| Formula | Space group | Case | Theory | Remark | Result | lab value |
|---|---|---|---|---|---|---|
| KNaS | Pnma | - | r2SCAN meta-GGA | - | √⟨u_a²⟩ of S at 298 K 0.117 Å; square root of the b-axis mean-square displacement of S at 298 K 0.112 Å; square root of the c-axis mean-square displacement (MSD) of S at 298 K 0.122 Å | - |
| SrIr2O6 | P-31m | - | r2SCAN meta-GGA | without LO-TO splitting | highest-frequency Γ mode without LO–TO splitting 671 cm^-1 | - |
| AlB$_{2}$LaO$_{6}$ | R$\bar{3}$ | evaluated at temperature T = 300 K | r2SCAN meta-GGA | - | intragranular κ$_{lat}$ along the a axis (grain size 100 nm) 5.0 W/(m·K); lattice thermal conductivity along the b axis within a single 100 nm grain 5.0 W/(m·K); phonon thermal conductivity in the c direction inside one 100 nm grain 2.7 W/(m·K) | - |
| NaAlSi | P4/nmm | holes | r²SCAN+SOC | The undoped crystal's own electrons and holes change the coefficient by 10 μV/K or more up to 10²¹ per cm³ at 300 K, up to 10²¹ at 600 K and up to 10²¹ at 900 K, and the second set's often at heavier doping and lower temperature too. Those values hang on the overlap, and on giving electrons and holes the same relaxation time. r2SCAN can close a real gap. HSE06 gives these bands no gap | Seebeck coefficient α for a doping density of 1e+18/cm³ at 600 K 55 μV K⁻¹; Seebeck coefficient α for a doping density of 1e+19/cm³ at 600 K 55 μV K⁻¹; Seebeck coefficient α for a doping density of 1e+20/cm³ at 600 K 59 μV K⁻¹; Seebeck coefficient α for a doping density of 1e+21/cm³ at 600 K 53 μV K⁻¹ | - |
| LiLa2VO6 | P-1 | holes | HSE06+SOC | - | Seebeck coefficient α for a doping density of 1e+18/cm³ at 300 K 715 μV K⁻¹; Seebeck coefficient α for a doping density of 1e+19/cm³ at 300 K 517 μV K⁻¹; Seebeck coefficient α for a doping density of 1e+20/cm³ at 300 K 321 μV K⁻¹; Seebeck coefficient α for a doping density of 1e+21/cm³ at 300 K 143 μV K⁻¹ | - |
| HP-potassium triborate | C2/c | - | r2SCAN meta-GGA | - | vib. free energy (50 K) 118 meV/atom; vib. free energy (100 K) 117 meV/atom; vib. free energy (200 K) 111 meV/atom; vib. free energy (298 K) 100 meV/atom; vib. free energy (600 K) 41 meV/atom; vib. free energy (1000 K) -84 meV/atom | - |
| Pb2Cu(OH)4Cl2 | P4mm | - | r²SCAN+rVV10 | - | average self-force constant of Pb 106 N/m; average self-force constant of Cu 217 N/m; average self-force constant of O 362 N/m; average self-force constant of H 264 N/m; average self-force constant of Cl 39 N/m | - |
| K3BeF5 | I4/mcm | - | r2SCAN meta-GGA | - | electron Fröhlich coupling constant 5.13; binding energy of the electron polaron 215 meV; m*$_{pol}$ (electron) 2.3 m0; mean longitudinal optical phonon energy 39 meV | - |
| Li$_{4}$P$_{4}$O$_{8}$N$_{4}$H$_{4}$·4H$_{2}$O | P$\bar{1}$ | conduction electrons | r²SCAN+SOC | - | largest ratio of power factor to scattering time at 300 K 3.2 ×10¹⁰ W/(m K² s); largest ratio of power factor to scattering time at 600 K 8.8 ×10¹⁰ W/(m K² s); largest ratio of power factor to scattering time at 900 K 15 ×10¹⁰ W/(m K² s) | - |
| H$_{4}$K$_{2}$Mg | I4/mmm | - | r2SCAN meta-GGA | - | isochoric specific heat capacity (298 K) 0.990 kJ/(kg K) | - |
| germanium nitride | I$\bar{4}$3d | - | r2SCAN meta-GGA | - | average self-force constant of Ge 461 N/m; average self-force constant of N 361 N/m | - |
| F$_{6}$MgW | R$\bar{3}$ | - | r²SCAN+U | - | volume per atom 13.4 Å³ per atom | - |
| AuBaFSe | Cmme | - | r2SCAN meta-GGA | - | hole Fröhlich coupling constant 2.0; electron polaron coupling constant α 1.9 | - |
| delafossite CuNdO$_{2}$ | - | evaluated at temperature T = 300 K | r2SCAN meta-GGA | - | lattice thermal conductivity along the a axis 6.7 W/(m·K); b-axis lattice thermal conductivity 6.7 W/(m·K); c-axis lattice thermal conductivity 6.3 W/(m·K) | - |
| Ba3Te2S | Immm | - | r²SCAN and r²SCAN+rVV10 | - | ε$_{inf}$ 5.13; ε$_{ionic}$ 9.20; refractive index 2.26; refractive index anisotropy (Δn) 0.008; normal-incidence reflectivity from ε$_{∞}$ 0.150; α$_{e}$ 32.8 Å³ per formula unit | - |
| Bi$_{2}$ClO$_{4}$Y | P4/mmm | - | r2SCAN meta-GGA | - | average self-force constant of Y 192 N/m; average self-force constant of Bi 222 N/m; average self-force constant of O 159 N/m; average self-force constant of Cl 31 N/m | - |
| Bi$_{2}$OS$_{2}$ | Cmc2$_{1}$ | valence-band holes | HSE06+SOC | - | Seebeck coefficient α for a doping density of 1e+18/cm³ at 300 K 490 μV K⁻¹; Seebeck coefficient α for a doping density of 1e+19/cm³ at 300 K 295 μV K⁻¹; Seebeck coefficient α for a doping density of 1e+20/cm³ at 300 K 121 μV K⁻¹; Seebeck coefficient α for a doping density of 1e+21/cm³ at 300 K 37 μV K⁻¹ | - |
| C$_{9}$H$_{7}$NaO$_{7}$ | P$\bar{1}$ | valence-band holes | r²SCAN+SOC | - | largest ratio of power factor to scattering time at 300 K 9.2 ×10¹⁰ W/(m K² s); largest ratio of power factor to scattering time at 600 K 9.4 ×10¹⁰ W/(m K² s); largest ratio of power factor to scattering time at 900 K 8.0 ×10¹⁰ W/(m K² s) | - |
| ZnHfN2 | I-42d | holes | HSE06+SOC | - | Seebeck coefficient α for a doping density of 1e+18/cm³ at 300 K 717 μV K⁻¹; Seebeck coefficient α for a doping density of 1e+19/cm³ at 300 K 519 μV K⁻¹; Seebeck coefficient α for a doping density of 1e+20/cm³ at 300 K 324 μV K⁻¹; Seebeck coefficient α for a doping density of 1e+21/cm³ at 300 K 147 μV K⁻¹ | - |
| Ca$_{2}$Ge$_{2}$O$_{10}$TiZr | P$\bar{1}$ | - | r2SCAN meta-GGA | - | E above hull 5 meV/atom; energy of cohesion 6.09 eV per atom; crystal density 4.31 g/cm³ | - |
| Rb2NaFeF6 | Fm-3m | - | r²SCAN+U | - | average vibrational frequency of the rubidium atoms 88 cm^-1; average vibrational frequency of the sodium atoms 215 cm^-1; average vibrational frequency of the iron atoms 284 cm^-1; average vibrational frequency of the fluorine atoms 257 cm^-1 | - |
| AgAs$_{2}$Cs$_{4}$Cu | C2/m | - | r²SCAN+rVV10 | - | average self-force constant of Cs 29 N/m; average self-force constant of Cu 78 N/m; average self-force constant of Ag 71 N/m; average self-force constant of As 90 N/m | - |
| gadolinium gallium garnet | Ia$\bar{3}$d | - | r2SCAN meta-GGA | - | upper limit of the phonon spectrum 735 cm^-1; average phonon frequency 353 cm^-1; Debye temperature from the first moment of the phonon density of states 678 K; largest phonon DOS gap 16 cm^-1; zero-point vibrational energy (ZPVE) 65.7 meV/atom; isochoric specific heat capacity (298 K) 0.379 kJ/(kg K) | Debye temperature = 512 K (garnet, single crystal, from elastic constants, from measured elastic constants, Brillouin scattering) |
| tungsten tetrachloride | P$\bar{1}$ | - | r²SCAN+U+rVV10 | - | vib. free energy (50 K) 34 meV/atom; vib. free energy (100 K) 29 meV/atom; vib. free energy (200 K) 9 meV/atom; vib. free energy (298 K) -21 meV/atom; vib. free energy (600 K) -155 meV/atom; vib. free energy (1000 K) -393 meV/atom | - |